formula & symmetry & method & result \\
\hline
trigonal C3 Ge2 Nb1 Si4 & P3m1 & GFN1-xTB (tight binding) & volume per atom 14.6 A^3/atom \\
monoclinic Ge1 N8 Si5 & Pm & GFN1-xTB (tight binding) & theoretical direct band gap 4.114 eV \\